Computed values

Formula	Space group	System	Method	Remark	Result
ordered PbHf0.5Ti0.5O3	I4mm	at 2.5 GPa	r2SCAN	without LO-TO splitting	highest optical phonon frequency at Γ 834 1/cm
beta-gallium monoselenide	-	+3.38% shear strain between [1-100] and [0001]	PBE+D3(BJ)	-	average nearest-neighbor distance 2.459 angstrom; minimum first-shell distance around Se 2.475 angstrom; distance from selenium to the furthest atom in its first coordination sphere 2.478 angstrom